Simulation summary

gaseous AsOCl, name: chlorooxoarsenic | PBE0-D3(BJ)//ωB97X-D3(BJ) (remark: not checked against measurements) | vertical ionization potential: 10.86 eV | adiabatic ionization potential: 10.60 eV | electron affinity (vertical): 1.49 eV | adiabatic electron affinity Eea: 1.78 eV | anion VDE: 2.00 eV
gaseous Rh(CO)2, name: dicarbonylrhodium | ωB97M-V//ωB97X-D3(BJ) (remark: not checked against measurements; spin-contaminated) | vertical ionization potential: 8.00 eV
gaseous SnF4(NCMe), name: (acetonitrile)tetrafluorotin | PBE0-D3(BJ)//ωB97X-D3(BJ) (remark: not checked against measurements) | vertical ionization potential: 12.72 eV | adiabatic IP (cation undergoes rearrangement): 10.59 eV | electron affinity (vertical): 0.40 eV | EA_ad (anion is a loosely bound fragment complex): 2.30 eV | anion VDE (anion is a weakly bound complex of fragments): 4.57 eV
gaseous Ti(MeCp)Cl3, name: trichloro(methylcyclopentadienyl)titanium | PBE0-D3(BJ)//ωB97X-D3(BJ) (remark: not checked against measurements) | vertical ionization potential: 9.24 eV | adiabatic ionization potential: 8.85 eV | electron affinity (vertical): 1.61 eV | adiabatic electron affinity Eea: 2.09 eV | anion VDE: 2.40 eV
gaseous Ta(NtBu)(OH)3, name: (tert-butylimido)trihydroxotantalum | ωB97M-V//ωB97X-D3(BJ) (remark: not checked against measurements) | vertical ionization potential: 8.95 eV | adiabatic ionization potential: 8.05 eV
gaseous WO, name: tungsten monoxide | CCSD(T)//ωB97X-D3(BJ) (remark: not checked against measurements; a ground state's spin is unsure) | vertical ionization potential: 7.95 eV | adiabatic ionization potential: 7.96 eV
gaseous TaCl2(OMe), name: dichloro(methoxo)tantalum | PBE0-D3(BJ)//ωB97X-D3(BJ) (remark: not checked against measurements) | vertical ionization potential: 6.92 eV | adiabatic ionization potential: 6.81 eV | electron affinity (vertical): 0.55 eV | adiabatic electron affinity Eea: 0.75 eV | anion VDE: 1.00 eV
gaseous NbH, name: niobium monohydride | B2GP-PLYP-D3(BJ)//ωB97X-D3(BJ) (remark: not checked against measurements) | vertical ionization potential: 6.99 eV | adiabatic ionization potential: 6.98 eV